Y-Mg-Au compound Y₂MgAu₂ (P4/mbm, tetragonal) / r2SCAN / bare Drude plasma energy: 4.20 eV / smallest principal Drude plasma energy ħω_p: 4.09 eV / lowest bulk plasmon energy: 12.10 eV / plasmonic quality factor −ε_1/ε_2 at 633 nm: 0.65 / solar absorptance α_s (opaque): 36 % / light transmittance τ_v of a 10 nm layer: 37 %
Li₂CuPa₂S₆ (lithium copper protactinium sulfide) (C2/m, monoclinic) / HSE06 / calculated band gap: 1.30 eV
Nb-Pd compound Nb₅Pd₂ (I4/mmm, tetragonal) / r2SCAN / absorptive part of the interband relative permittivity at 0.5 eV: 103 / absorptive part of the interband relative permittivity at 0.75 eV: 68 / absorptive part of the interband relative permittivity at 1 eV: 51 / absorptive part of the interband relative permittivity at 1.25 eV: 34 / absorptive part of the interband relative permittivity at 1.5 eV: 25 / absorptive part of the interband relative permittivity at 2 eV: 26
Rb₂NaZnF₆ (rubidium sodium zinc fluoride) (Fm-3m, cubic) / r2SCAN / cell volume per atom: 14.9 Å³/atom
CoCN2 (P63/mmc) / r2SCAN / V_zz at the Co nucleus: 11.0 ×10²¹ V/m² / quadrupole asymmetry parameter for cobalt: 0.00 / magnitude of the Co quadrupole coupling constant: 111 MHz / maximum cobalt nuclear quadrupole resonance (NQR) frequency: 23.9 MHz / V_zz at the C nucleus: -3.79 ×10²¹ V/m² / quadrupole asymmetry parameter for carbon: 0.00
ordered Zr₃In₀.₂₅Al₀.₇₅ (P4/mmm, tetragonal) / r2SCAN / V_zz at the In nucleus: 1.46 ×10²¹ V/m² / quadrupole asymmetry parameter for indium: 0.00 / magnitude of the In quadrupole coupling constant: 27.2 MHz / maximum indium nuclear quadrupole resonance (NQR) frequency: 4.53 MHz
Pd₈InSb₂ (palladium indium antimonide) (C2/m, monoclinic) / r2SCAN / avg. Im ε_inter for λ from 800 to 2500 nm: 39
Zr-Mn-Fe compound Zr₄MnFe₃ (P4/mmm, tetragonal) / r2SCAN / average Bader volume per Zr atom: 15.3 Å3 / average Bader volume per Mn atom: 19.8 Å3 / average Bader volume per Fe atom: 18.6 Å3
Cs₈Ga₁₁Cl (cesium gallium chloride) (R-3c, rhombohedral) / r2SCAN / elastic constant C11: 25.6 GPa / elastic constant C12: 8.2 GPa / elastic constant C13: 8.6 GPa / elastic constant C33: 21.8 GPa / elastic constant C44: 10.6 GPa / elastic constant C14: 0.7 GPa
Br₄INi (C2/c, monoclinic) / HSE06 / calculated bandgap E_g for a single spin orientation: 2.31 eV
Pt-Cu compound PtCu₅ (Cm, monoclinic) / r2SCAN / formation energy per atom: -0.07 eV/atom
GePtSe₄ (C2/m, monoclinic) / r²SCAN+rVV10 / DOS-weighted average of E − E_VBM over occupied Se 4p states: -3.15 eV